Calculated properties

Crystal; Space group; Theory; Remark; Result
LuAgSi; P-62m, No. 189; r2SCAN + SOC; The undoped crystal's own electrons and holes change the coefficient by 10 μV/K or more up to 10²¹ per cm³ at 300 K, up to 10²¹ at 600 K and up to 10²¹ at 900 K, and the second set's often at heavier doping and lower temperature too. Those values, of which some even have their sign reversed, hang on the overlap, and on giving electrons and holes the same relaxation time. r2SCAN can close a real gap. HSE06 gives these bands no gap; "undoped Seebeck coefficient α at 300 K (scattering rate ∝ DOS) -18 μV K⁻¹; undoped Seebeck coefficient α at 600 K (scattering rate ∝ DOS) -25 μV K⁻¹; undoped Seebeck coefficient α at 900 K (scattering rate ∝ DOS) -23 μV K⁻¹"
RbSb2; C2/m, No. 12; HSE06 + SOC; -; "undoped Seebeck coefficient α at 600 K (scattering rate ∝ DOS) -129 μV K⁻¹; undoped Seebeck coefficient α at 900 K (scattering rate ∝ DOS) 23 μV K⁻¹"
HfIr3B4; P63/m, No. 176; HSE06 + SOC; -; "undoped Seebeck coefficient α at 300 K (scattering rate ∝ DOS) 30 μV K⁻¹; undoped Seebeck coefficient α at 600 K (scattering rate ∝ DOS) 28 μV K⁻¹; undoped Seebeck coefficient α at 900 K (scattering rate ∝ DOS) 23 μV K⁻¹"
CuNiSbS3; P212121, No. 19; r2SCAN + SOC; The undoped crystal's own electrons and holes change the coefficient by 10 μV/K or more up to 10¹⁹ per cm³ at 600 K and up to 10²⁰ at 900 K, and the second set's often at heavier doping and lower temperature too. Those values hang on the gap, and on giving electrons and holes the same relaxation time. r2SCAN usually makes a gap too narrow. HSE06 gives these bands a gap of 1.39 eV; "undoped Seebeck coefficient α at 300 K (scattering rate ∝ DOS) -412 μV K⁻¹; undoped Seebeck coefficient α at 600 K (scattering rate ∝ DOS) -103 μV K⁻¹; undoped Seebeck coefficient α at 900 K (scattering rate ∝ DOS) -37 μV K⁻¹"